Computed values

With vdW-DF3-opt1, we obtain for monoclinic InSeBr (P2_1/m, no. 11) an energy relative to the P63mc structure of 5.93 meV/atom. Calculations on 3C-SiC with HSE06 (remark: doubtful: it includes the strain energy of another functional's geometry) yield an energy relative to the P63mc structure of -0.28 meV/atom. With MACE-MPA-0 (machine-learned potential), we obtain for delta-WN (remark: doubtful) an energy relative to the P63mc structure of -38.51 meV/atom. With RPA@r2SCAN, we obtain for rhombohedral InGeP (R3m, no. 160) an energy relative to the P63mc structure of -11.43 meV/atom. With r2SCAN, we obtain for Te2Se (P-3m1) (remark: doubtful: it includes the strain energy of another functional's geometry) an energy relative to the P63mc structure of 41.92 meV/atom. With TM, we obtain for trigonal ScAgNiGa (P-3m1, no. 164) (remark: doubtful: it includes the strain energy of another functional's geometry) an energy relative to the P63mc structure of 8.67 meV/atom.